Task: estimate the optB86b-vdW result for CoCu (P-6m2) (remark: doubtful: it includes the strain energy of another functional's geometry).
Answer: formation energy 0.16 eV/atom

Task: estimate the r2SCAN+D3(BJ)-ATM result for a sheet of Pt3Se4S2 (R3) (1 layer).
Answer: cleavage energy 0.31 J/m2

Q: What does PBEsol give for a W_Nb center in NbTiGe2Si2 (#5) (x_W = 16.7%)?
A: The density of states within about 0.4 eV of the Fermi level is 0.329 states/eV per atom.

Task: estimate the PBEsol result for a Ta_Ti center (site 1 of 2) in TiSiC2 (#156) (substitution level 1/8) (remark: doubtful: it includes the strain energy of another functional's geometry).
Answer: substitution energy 0.55 eV